Formula; Space group; Method; Modulus of rigidity [GPa]; Tensile modulus [GPa]
NbSe; R-3m; DFT-r2SCAN; 51; 131